rev-vdW-DF2 predicts that an overlayer of OH on Si-terminated MnP-type RhSi(011) (axes b < a < c) (in-plane cell area 1.58 nm²) (remark: not checked against measurements) has an adlayer formation energy per adsorbate at 0.6/nm², with gaseous H2O and H2 as reference states of -1.22 eV, an adlayer formation energy per adsorbate at 2.5/nm², with gaseous H2O and H2 as reference states of -1.23 eV and an adlayer formation energy per adsorbate at 5.1/nm², with gaseous H2O and H2 as reference states of -1.24 eV.
optB88-vdW//rev-vdW-DF2 gives an adlayer of atomic Br on Al-terminated γ-TiAl(110) (1.37 nm² cell) (remark: not checked against measurements) an average formation energy per adsorbate at a coverage of 0.7 nm⁻², relative to gas-phase Br2 of -1.92 eV and an average formation energy per adsorbate at a coverage of 2.9 nm⁻², relative to gas-phase Br2 of -1.93 eV.
optB88-vdW//rev-vdW-DF2 predicts that an adlayer of Me-amd on Si-terminated NiSi2(111) (1.54 nm² cell, Me-amd: N,N'-dimethylacetamidinate) (remark: not checked against measurements) has an average formation energy per adsorbate at a coverage of 0.7 nm⁻², relative to gas-phase CH4, NH3 and H2 of 2.87 eV, an average formation energy per adsorbate at a coverage of 1.3 nm⁻², relative to gas-phase CH4, NH3 and H2 of 2.93 eV, an average formation energy per adsorbate at a coverage of 2.0 nm⁻², relative to gas-phase CH4, NH3 and H2 of 2.99 eV, an average formation energy per adsorbate at a coverage of 2.6 nm⁻², relative to gas-phase CH4, NH3 and H2 of 3.10 eV, an average formation energy per adsorbate at a coverage of 3.3 nm⁻², relative to gas-phase CH4, NH3 and H2 of 3.27 eV and an average formation energy per adsorbate at a coverage of 3.9 nm⁻², relative to gas-phase CH4, NH3 and H2 of 3.49 eV.
rev-vdW-DF2 gives an adlayer of OH on Si/Ti-terminated C54-TiSi2(131) (axes a < b < c) (1.11 nm² cell) (remark: not checked against measurements; the surface itself rearranges; at best metastable in rev-vdW-DF2) an adlayer formation energy per adsorbate at 13.6/nm², with gaseous H2O and H2 as reference states of -0.96 eV, an adlayer formation energy per adsorbate at 14.5/nm², with gaseous H2O and H2 as reference states of -0.92 eV and an adlayer formation energy per adsorbate at 15.4/nm², with gaseous H2O and H2 as reference states of -0.82 eV.
optB88-vdW//rev-vdW-DF2 gives an adlayer of Cp on Si-terminated PtSi(011) (axes b < a < c) (1.58 nm² cell) (remark: not checked against measurements) an adlayer formation energy per adsorbate at 0.6/nm², with gaseous CH4 and H2 as reference states of 4.82 eV, an adlayer formation energy per adsorbate at 1.3/nm², with gaseous CH4 and H2 as reference states of 4.79 eV, an adlayer formation energy per adsorbate at 1.9/nm², with gaseous CH4 and H2 as reference states of 4.82 eV, an adlayer formation energy per adsorbate at 2.5/nm², with gaseous CH4 and H2 as reference states of 4.84 eV, an adlayer formation energy per adsorbate at 3.2/nm², with gaseous CH4 and H2 as reference states of 4.90 eV and an adlayer formation energy per adsorbate at 3.8/nm², with gaseous CH4 and H2 as reference states of 4.94 eV.
rev-vdW-DF2 gives adsorbed CH3O on the (10-11) surface of ruthenium (in-plane cell area 0.93 nm²) (remark: the surface itself rearranges) an average formation energy per adsorbate at a coverage of 13.0 nm⁻², relative to gas-phase CH4, H2O and H2 of 1.39 eV.
optB88-vdW//rev-vdW-DF2 predicts that an adlayer of NH on Hf/N-terminated HfN(100) (1.03 nm² cell) (remark: not checked against measurements; the program warned about an electronic state) has an adlayer formation energy per adsorbate at 1.0/nm², with gaseous NH3 and H2 as reference states of -0.34 eV.
rev-vdW-DF2 gives Mo/MoSi2(10-11) (atomic adlayer, Si-terminated hexagonal-phase substrate) (in-plane cell area 1.07 nm²) (remark: not checked against measurements) a mean formation energy per adsorbate at 0.9 per nm², against Mo(s) of 1.08 eV.
RPBE//rev-vdW-DF2 predicts that an adlayer of Me-amd on Ni/Si-terminated NiSi(111) (1.54 nm² cell, Me-amd: N,N'-dimethylacetamidinate) (remark: not checked against measurements; a forced packing, past saturation) has an average formation energy per adsorbate at a coverage of 4.5 nm⁻², relative to gas-phase CH4, NH3 and H2 of 6.66 eV.
rev-vdW-DF2 gives an adlayer of SiH3 on Si-terminated ZrSi2(021) (axes c < a < b) (0.92 nm² cell) (remark: not checked against measurements; at best metastable in rev-vdW-DF2) an adlayer formation energy per adsorbate at 8.7/nm², with gaseous SiH4 and H2 as reference states of -0.29 eV and an adlayer formation energy per adsorbate at 9.8/nm², with gaseous SiH4 and H2 as reference states of -0.09 eV.
r2SCAN+rVV10//rev-vdW-DF2 gives adsorbed HCOO on the (321) surface of molybdenum (in-plane cell area 1.11 nm²) (remark: at best metastable in rev-vdW-DF2; a forced packing, past saturation) an average formation energy per adsorbate at a coverage of 13.5 nm⁻², relative to gas-phase H2O, CH4 and H2 of 1.31 eV.
rev-vdW-DF2 predicts that an adlayer of atomic Cl on Co(0001) (0.85 nm² cell) (remark: not checked against measurements) has an average formation energy per adsorbate at a coverage of 9.4 nm⁻², relative to gas-phase Cl2 of -2.08 eV, an average formation energy per adsorbate at a coverage of 10.6 nm⁻², relative to gas-phase Cl2 of -1.88 eV and an average formation energy per adsorbate at a coverage of 14.1 nm⁻², relative to gas-phase Cl2 of -1.19 eV.
r2SCAN+rVV10//rev-vdW-DF2 gives an adlayer of atomic N on Al/Ni-terminated NiAl(110) (0.94 nm² cell) (remark: not checked against measurements; the surface itself rearranges; at best metastable in rev-vdW-DF2) an average formation energy per adsorbate at a coverage of 12.8 nm⁻², relative to gas-phase N2 of -0.16 eV and an average formation energy per adsorbate at a coverage of 13.8 nm⁻², relative to gas-phase N2 of -0.11 eV.
optB88-vdW//rev-vdW-DF2 gives Cl-covered CoAl(110) surface with Al/Co termination (atomic Cl adlayer) (in-plane cell area 0.91 nm²) (remark: not checked against measurements) an average formation energy per adsorbate at a coverage of 9.9 nm⁻², relative to gas-phase Cl2 of -1.95 eV.
rev-vdW-DF2 gives Al3Ta(110)-Al surface carrying an atomic Cl adlayer (in-plane cell area 1.4 nm²) (remark: not checked against measurements; lies above a mixture of thinner and denser layers in rev-vdW-DF2) an average formation energy per adsorbate at a coverage of 5.7 nm⁻², relative to gas-phase Cl2 of -2.25 eV.
r2SCAN+rVV10//rev-vdW-DF2 predicts that adsorbed SiCl on the (111) surface of copper (in-plane cell area 0.9 nm²) (remark: lies above a mixture of thinner and denser layers in rev-vdW-DF2) has an average formation energy per adsorbate at a coverage of 2.2 nm⁻², relative to gas-phase SiH4, HCl and H2 of -1.28 eV.